DFT results

Q: What does HSE06 give for Ti4GaSiC2 (P-6m2)?
A: The electronic DOS in a window of about ±0.2 eV centered on the Fermi energy is 0.275 states/eV per atom.

Task: estimate the r2SCAN result for Zr2PtIrSi2 (zirconium platinum iridium silicide) (Pmn21) (remark: without LO-TO splitting).
Answer: ω_max(Γ) 389 1/cm

Task: estimate the r2SCAN+D3(BJ)-ATM+SOC result for Sn2TiSe4Te2 (C2/m).
Answer: V/N 26.9 Å³ per atom

Experimentally, Ta2C (hexagonal L'3 type, P63/mmc) has a resistivity of 80 μΩ cm. Experimentally, TaC0.50 (alloy, β (hexagonal Ta2C)) has a resistivity of 80.25 μΩ cm.
Task: estimate the PBEsol result for Ta2C (tantalum carbide) (P-31m).
Answer: basal-plane resistivity due to electron-phonon scattering at 300 K 33.41 μΩ-cm, phonon resistivity ρ_ph parallel to c at T = 300 K 23.02 μΩ-cm, electron-phonon coupling constant λ 0.308 and electron mean free path at 300 K 6.824 nm

Q: What does rMS-RPBEl give for the Hf-Au-Cu compound Hf2AuCu (P4/mmm)?
A: The electronic DOS in a window of about ±0.2 eV centered on the Fermi energy is 1.063 states/eV per atom and the avg. Fermi velocity v_F is 2.855 10⁵ m/s.

Task: estimate the HSE06 result for Ba4N2FBr (R-3m).
Answer: bulk modulus B 45 GPa

Q: What does HSE06 give for Mg2SnO4 (C2/m)?
A: The V/N is 12.6 Å³ per atom.

Task: estimate the optB88-vdW result for VPbO2 (vanadium lead oxide) (R-3m).
Answer: electronic DOS in a window of about ±0.2 eV centered on the Fermi energy 0.975 states/eV per atom, avg. Fermi velocity v_F 2.147 10⁵ m/s, spin polarization ratio near the Fermi energy 90.76 % and maximum spin magnetic moment on a single atom 1.674 μ_B

Q: What does r2SCAN give for MoFeCoSi (molybdenum iron cobalt silicide) (F-43m) (remark: without LO-TO splitting)?
A: The ω_max(Γ) is 302 1/cm.

Task: estimate the PET-OMAD-S (machine-learned potential) result for NaLi2SeCl (I4mm).
Answer: V/N 22.0 Å³ per atom

Q: What does PBEsol give for ScAuO2 (scandium gold oxide) (R-3m) (biaxially strained by +1% in the (0001) plane)?
A: The V/N is 13.7 Å³ per atom.

Q: What does r2SCAN give for ordered ZnS0.2Se0.8 (R3m) (biaxially strained by +1.2% in the (11-20) plane)?
A: The V/N is 22.4 Å³ per atom.